NiTi3S6 (R-3) / r²SCAN / calculated energy band gap: 0.00 eV; vs experiment: Ni0.3333TiS2 (alloy): band gap 0 eV (a metal, no gap)
Bi0.367In0.633N (P63mc), substitutionally disordered alloy / HSE06 (remark: The cell didn't keep the structure that is given, since its atoms moved up to 1.6 Å from their sites, so its values are those of a distorted form) / calculated energy band gap: 1.53 eV
AlP0.891Sb0.109 (F-43m), substitutionally disordered alloy / HSE06 / calculated energy band gap: 2.01 eV
LaSc0.5Pd0.5O3 (Pnma), random alloy / HSE06 / calculated energy band gap: 1.08 eV
Ga0.108In0.892P (F-43m), substitutionally disordered alloy / HSE06 / calculated energy band gap: 1.52 eV
CuFe0.5Ga0.5S2 (I-42d), substitutionally disordered alloy / HSE06 / calculated energy band gap: 1.69 eV
Sn0.5Ge0.5Se (Pnma), substitutionally disordered alloy / HSE06 / calculated energy band gap: 1.24 eV
PdCrSe4 (C2/m) / r²SCAN+rVV10 / calculated energy band gap: 0.00 eV
S0.071Sn0.929O2 (P42/mnm), substitutionally disordered alloy / HSE06 / calculated energy band gap: 2.16 eV
BaTi0.524Zr0.476O3 (Pm-3m), substitutionally disordered alloy / HSE06 / calculated energy band gap: 4.03 eV
Ni2AsS2 (P63/mmc) / r²SCAN+rVV10 / calculated energy band gap: 0.00 eV
Ru0.083Bi1.917Te3 (R-3m), substitutionally disordered alloy / HSE06 / calculated energy band gap: 0.63 eV
GaP0.033N0.967 (P63mc), substitutionally disordered alloy / HSE06 / calculated energy band gap: 2.92 eV
V3O5F (Pmn21) / r²SCAN / calculated energy band gap: 0.00 eV
PbSn3Te4 (Cmmm) / r²SCAN+rVV10 / calculated energy band gap: 0.10 eV
Ag0.25Cu0.75AlS2 (I-42d), substitutionally disordered alloy / HSE06 / calculated energy band gap: 3.06 eV